{"compound": "CaMg5Se6 (010)", "space_group": "C2/m", "system": "thickness t = 5.9 Å", "method": "DFT (LDA)", "remark": "doubtful: it includes the strain energy of another functional's geometry", "surface formation energy [J m⁻²]": 1.16}
{"compound": "AuCu9Pd2", "space_group": "P4/mmm", "system": "substitutional platinum impurity at the copper site (site 2 of 4), substituted fraction x = 1/36", "method": "BEEF-vdW", "mean density of states in a window of roughly ±0.4 eV centred on EF [states/eV per atom]": 0.312}
{"compound": "Nb2Ta (001)", "space_group": "I4/mmm", "system": "thickness t = 19.7 Å", "method": "hybrid DFT (HSE06)", "mean density of states in a window of roughly ±0.2 eV centred on EF [states/eV per atom]": 0.969}
{"compound": "Cu2In2PdPtZr2", "space_group": "P-4m2", "system": "neutral vacancy on the indium sublattice, 32-atom simulation cell, with respect to the elemental phases", "method": "hybrid DFT (HSE06)", "remark": "doubtful: it includes the strain energy of another functional's geometry", "energy of formation [eV]": 2.23}
{"compound": "Ga4PtY (110)", "space_group": "Cmcm", "system": "thickness t = 12.2 Å", "method": "DFT-PBEsol", "surface formation energy [J m⁻²]": 1.29}
{"compound": "Cu3AsS4", "space_group": "I-42m", "system": "Sn substituting for As, 1 in 4", "method": "hybrid DFT (HSE06)", "mean density of states in a window of roughly ±0.4 eV centred on EF [states/eV per atom]": 0.225}
{"compound": "L12-ordered CoPt3", "system": "substitutional zinc impurity at the cobalt site, substituted fraction x = 1/8", "method": "SevenNet-l3i5 (machine-learned potential)", "substitution energy E_sub [eV]": -0.94}
{"compound": "Mg2Pd3Sb (10-10)", "space_group": "P-3m1", "system": "thickness t = 11.7 Å", "method": "PET-OMat-S (machine-learned potential)", "surface formation energy [J m⁻²]": 0.95}
{"compound": "Cr3Mo5N8", "space_group": "P3m1", "system": "substitutional sulfur impurity at the nitrogen site (site 7 of 8), with 4.17% sulfur", "method": "DFT (r2SCAN)", "mean density of states in a window of roughly ±0.4 eV centred on EF [states/eV per atom]": 0.537}
{"compound": "Co3Pt4W2", "space_group": "C2/m", "method": "vdW-DF2", "mean density of states in a window of roughly ±0.2 eV centred on EF [states/eV per atom]": 0.875, "near-EF spin polarization [%]": -39.69, "maximum site-projected spin moment [Bohr magnetons]": 1.009}
{"compound": "Cu3NiTi12", "space_group": "I4/mmm", "method": "r²SCAN+rVV10", "ΔEf [eV atom⁻¹]": -0.09}
{"compound": "BiC2ZnZr4", "space_group": "P-6m2", "system": "neutral vacancy on the carbon sublattice, 32-atom host supercell", "method": "DFT-PBEsol", "mean density of states in a window of roughly ±0.4 eV centred on EF [states/eV per atom]": 0.592}
{"compound": "PdAu2", "space_group": "R-3m", "system": "(11-20) surface, 8.5 Å film", "method": "BEEF-vdW", "work function [eV]": 5.18}
{"compound": "double perovskite Ba2O6SbY", "system": "substitutional lutetium impurity at the yttrium site, substituted fraction x = 1/4", "method": "hybrid DFT (HSE06)", "length of lattice vector a [Å]": 8.400, "mean dopant-site bond length (CN = 6) [Å]": 2.203, "atomic volume change ΔΩ/Ω0 [%]": -0.486}
{"compound": "Ca3MgN", "space_group": "Pm-3m", "system": "substitutional bismuth impurity at the magnesium site, substituted fraction x = 1/8", "method": "vdW-DF-cx", "remark": "doubtful: it includes the strain energy of another functional's geometry", "substitution energy E_sub [eV]": -2.77}
{"compound": "CuS2 (10-10)", "space_group": "R-3m", "system": "thickness t = 8.4 Å", "method": "r²SCAN+D3(BJ)-ATM", "remark": "doubtful: the cells may differ in a second way, such as a distortion that only some of them made, so their differences needn't come from the stated change", "mean density of states in a window of roughly ±0.2 eV centred on EF [states/eV per atom]": 0.349}
{"compound": "CuPt7", "space_group": "Fm-3m", "method": "TASK", "mean density of states in a window of roughly ±0.4 eV centred on EF [states/eV per atom]": 1.107}
{"compound": "Y2Zn6Ge3", "space_group": "P31m", "system": "neutral Ge vacancy, 33-atom cell", "method": "DFT (r2SCAN)", "average outward displacement of the defect's nearest neighbors [Å]": -0.476, "maximum change in position of a host atom [Å]": 2.087}
{"compound": "TaNb5In2", "space_group": "I4/mmm", "method": "DFT (r2SCAN)", "density [g/cm3]": 9.646, "average nearest-neighbor distance ⟨dNN⟩ [Å]": 2.873, "length of lattice vector a [Å]": 4.855, "lattice constant c [Å]": 12.79, "mean interatomic distance between tantalum and its 9 nearest neighbouring atoms [Å]": 2.879, "mean interatomic distance between niobium and its 9 nearest neighbouring atoms [Å]": 2.905}
{"compound": "BiInMn2O6", "space_group": "R3", "system": "substitutional cobalt impurity at the manganese site (site 1 of 2), substituted fraction x = 1/8", "method": "DFT-PBEsol", "net spin magnetic moment per cell [Bohr magnetons]": 28, "maximum site-projected spin moment [Bohr magnetons]": 3.523}
{"compound": "geikielite (MgO3Ti)", "method": "sX-LDA", "calculated largest Eg near the Fermi energy [eV]": 5.306, "calculated HOMO-LUMO gap [eV]": 5.306, "lab value": "band gap 3.7 eV (geikielite)"}
{"compound": "Sc4AsSe4", "space_group": "I4/m", "method": "WC", "mean density of states in a window of roughly ±0.4 eV centred on EF [states/eV per atom]": 0.337}
{"compound": "I6LiNaRe", "space_group": "P312", "method": "rVV10", "remark": "not the ground state; doubtful", "effective mass of electrons [m₀]": 0.92}
{"compound": "Sc2Rh4Ag2B", "space_group": "I4/mmm", "method": "BEEF-vdW", "average volume per atom [Å³/atom]": 15.4}